* InLa3B (Pm-3m, #221): PBE crystallographic density D_x 5.93 g/cc, formation energy with respect to competing phases 208 meV atom⁻¹, cohesive energy 4.42 eV/atom, electronic density of states at the Fermi level N(E_F) 1.13 per eV per atom
* V2CN (P6_3/mmc, #194): r2SCAN+rVV10 crystallographic density D_x 6.13 g/cc, cohesive energy 6.51 eV/atom, electronic density of states at the Fermi level N(E_F) 0.53 per eV per atom
* K2NiF4-type MgK2F4: r2SCAN crystallographic density D_x 2.88 g/cc, formation energy with respect to competing phases -3 meV atom⁻¹, cohesive energy 4.39 eV/atom; vs lab value: density = 2.88 g/cm³ (pycnometry)
* BaHf(BO3)2 (R-3): r2SCAN+rVV10 crystallographic density D_x 5.61 g/cc, formation energy with respect to competing phases -14 meV atom⁻¹, cohesive energy 7.11 eV/atom
* Yb5K2Si12 (P-4m2, #115): r2SCAN+rVV10 crystallographic density D_x 5.47 g/cc, formation energy with respect to competing phases 32 meV atom⁻¹, cohesive energy 4.19 eV/atom, electronic density of states at the Fermi level N(E_F) 0.33 per eV per atom
* Sn2ScAgS6 (R3, #146): r2SCAN crystallographic density D_x 4.18 g/cc, formation energy with respect to competing phases 45 meV atom⁻¹, cohesive energy 3.94 eV/atom
* Ga2Ti2C (R-3m, #166): r2SCAN crystallographic density D_x 5.54 g/cc, cohesive energy 5.17 eV/atom, electronic density of states at the Fermi level N(E_F) 0.428 per eV per atom
* β-Sn (I4_1/amd, #141): r2SCAN crystallographic density D_x 7.15 g/cc, formation energy with respect to competing phases 126 meV atom⁻¹, cohesive energy 3.13 eV/atom, electronic density of states at the Fermi level N(E_F) 0.44 per eV per atom; vs lab value: density = 7304 kg/m³ (293 K), cohesive energy = 302.1 kJ/mol, or 3.131 eV per atom (β, atomisation enthalpy at 298 K)
* RuLu (Pm-3m, #221): PBE crystallographic density D_x 12.32 g/cc, cohesive energy 5.84 eV/atom, electronic density of states at the Fermi level N(E_F) 1.09 per eV per atom
* GeSe (Pmn21): r2SCAN+D4 crystallographic density D_x 5.29 g/cc, formation energy with respect to competing phases 46 meV atom⁻¹; vs lab value: GeSe (orthorhombic, Pnma): density = 5.52 g/cm³
* CuBa2O2I (I4/mmm, #139): r2SCAN+rVV10 crystallographic density D_x 5.89 g/cc, cohesive energy 4.76 eV/atom
* CdNaF3 (R3c, #161): r2SCAN crystallographic density D_x 4.50 g/cc, formation energy with respect to competing phases 20 meV atom⁻¹, cohesive energy 3.61 eV/atom